DFT results

We ran r²SCAN+rVV10 on PrRh2IrB2 [Cmmm, no. 65] and found that its max. plasma freq. is 6.80 eV and its maximum-to-median ratio of the three principal plasma frequencies is 2.1.
We ran PBEsol on MgPd4PtSe [P4/mmm] (wavelength: 633, thickness: 10) and found that its ⟨σ_abs⟩/V over the 400–700 nm band for a small sphere in H₂O is 16.8 μm² per μm³, its ⟨σ_abs⟩/V over the 700–1350 nm band for a small sphere in H₂O is 2.8 μm² per μm³ and its ⟨ε2^inter⟩ (λ = 800–2500 nm) is 53.1.
We ran r²SCAN, of the electrons alone, at long wavelengths on Ba2ZnI2Cl4 [Fmm2, no. 42] and found that its n_max − n_min is 0.035 and its refractive index (RI) is 1.877.
We ran r2SCAN on Ni3Zn [Pm-3m, no. 221] and found that its magnetization M is 0.36 μB per atom.
We ran PBEsol on Na2PtH3 [P42/mmc] and found that its logarithmic average phonon frequency ω_log is 40.2 meV and its λ × mean-squared phonon energy is 2009 meV².
When Sc2Ge2O7 [I-42d, no. 122] is calculated with HSE06, the computed band-gap energy is 5.62 eV.
When Cu3Ge4Te2I7 [P3m1] is calculated with HSE06+D3, the computed band-gap energy is 1.06 eV.
We ran PBEsol on CdSb7As [P3m1, no. 156] and found that its magnetization M is 0.00 μB per atom.
We ran r2SCAN on IrBe2Al [F-43m, no. 216] and found that its formation energy from the elements is -0.35 eV per atom.
We ran HSE06 on Tl3In5Se8 [P422, no. 89] and found that its computed minimum direct band gap is 0.85 eV.
We ran PBEsol on Li2NiCuP2 [P-4m2, no. 115] and found that its lowest optical phonon frequency ω_opt(Γ) is 135 cm-1, its maximum zone-center phonon frequency without the nonanalytic correction is 526 cm-1 and its RMS phonon frequency is 318 cm-1.
When AcBiBr6 [P-6, no. 174] is calculated with r²SCAN+rVV10, the cell volume per atom is 31.5 Å³ per atom.